Calculated properties

Compound	Space group	Case	Method	Remark	Computed largest gap near E_F [eV]	Computed energy gap between occupied and unoccupied states [eV]
Zn3Mg2SSe4	R3m	Ag atom occupying a Mg lattice site (Ag_Mg) (site 2 of 2), substitution level 1/8	r2SCAN+rVV10	doubtful: the moment doesn't fit the electron count, so bands are partly filled on this k-mesh	1.813	0.000
SnGeTe2	Cm	neutral Te vacancy defect (v_Te) (site 6 of 8), 48 atoms/cell	DFT-HSE06	-	0.241	0.241